DFT results

According to r2SCAN meta-GGA, BeIn2S4 in I-42m, no. 121 has a root-mean-square displacement of Be along one axis at 0 K of 0.070 Å, a root-mean-square displacement of In along one axis at 0 K of 0.041 Å and a root-mean-square displacement of S along one axis at 0 K of 0.053 Å.
At the r2SCAN meta-GGA level, Li8Pb3 in R-3m, no. 166 shows a plasma energy ħω_p of 4.0 eV, a vF,rms of 0.79 ×10⁶ m/s, a density of states at the Fermi level for both spins of 0.18 per eV per atom, a λe-ph of 0.31, a transport e-ph coupling strength (λtr) of 0.31 and a phonon energy ħω where cumulative λtr(ω) reaches λtr/2 of 7.8 meV.